crystal	space group	lab value	theory	result
zinc blende GaP	F-43m	shear modulus 56.5 GPa, Young's modulus 140 GPa, Poisson's ratio 0.31 (single crystal), C11 141.2 GPa (cubic ZnS structure), C12 62.53 GPa (single crystal, 300 K)	RPBE	modulus of elasticity in shear (isotropic) 49.8 GPa; Young's modulus (isotropic average) 121 GPa; isotropic Poisson's ratio 0.216; C11 119 GPa; C12 47.2 GPa; C13 47.2 GPa
alpha-YAl3	-	-	DFT (r2SCAN)	cell volume per atom 19.6 Å3/atom